Calculated properties

formula; system; theory; remark; result
H2O on bare silicon(111), (2×2) with adatoms and rest atoms; adsorbed as the whole molecule, 0.65 per square nanometre; HSE06-D3//r2SCAN+rVV10; the same calculation in r2SCAN+rVV10 missed its lab check; adsorption energy (negative if bound) -0.37 eV
MeSO3H adsorbed on hydroxylated α-Al2O3(0001), with 15.3 bridging OH per nm²; adsorbed as the whole molecule, 0.73 per square nanometre; RPBE-D3//r2SCAN+rVV10; "not checked against measurements; at best metastable, as a reacted form is lower in r2SCAN+rVV10"; adsorption energy (negative if bound) -0.68 eV
adsorption of SiCl4 on GaAs(100)-(2×2) with As–As dimers, each bonded to one H; adsorbed as the whole molecule, 0.78 per square nanometre; ωB97M-V//r2SCAN+rVV10; not checked against measurements; adsorption energy (negative if bound) -0.52 eV
CH3NH2 adspecies on the Si termination of C54 TiSi2(111); -; rev-vdW-DF2; this method missed its lab check; "adsorption energy E_ads (negative = bound) -0.86 eV; formation energy (gas-phase references: CH4, NH3, H2) 0.18 eV"
AlEt3 adsorbed on α-cristobalite SiO2(101) with 2.4 OSiMe3 and 2.4 OH per nm²; adsorbed as the whole molecule, 0.61 per square nanometre; r2SCAN+rVV10; "not checked against measurements; distant slab atoms move, so it may depend on the cell's size; one of several forms of this termination; counts from the monomer, though the vapour can be largely dimers"; adsorption energy (negative if bound) -1.06 eV
SiH3Cl adsorbed on Co/Si-terminated CoSi(100); -; optB88-vdW//rev-vdW-DF2; the same calculation in rev-vdW-DF2 missed its lab check; "adsorption energy E_ads (negative = bound) -1.49 eV; formation energy (gas-phase references: SiH4, HCl, H2) -2.28 eV"
SiH4 adsorbed on fluorinated wurtzite ZnO(0001), with 5.6 bridging F per nm²; adsorbed as the whole molecule, 0.92 per square nanometre; ωB97M-V//r2SCAN+rVV10; "not checked against measurements; the slab has an unscreened polarization field; a bond of the surface opens"; adsorption energy (negative if bound) -0.31 eV
atomic N adsorbed on bare Ru(0001); coverage 0.99 per nm²; RPA@PBEsol//r2SCAN+rVV10; -; adsorption energy (negative if bound) -5.63 eV